DFT results

formula; case; theory; remark; quadrupole coupling C_Q of ¹⁷O [MHz]
amorphous In-Ga-Zn oxide (In:Ga:Zn = 2:1:2); O atom (bonded to 2 In and 1 Zn at 1.88 to 2.15 Å), defect-free, quenched sample 1; HSE06 on r²SCAN geometries; "such values missed their lab check; a learned potential made the glass"; 6.02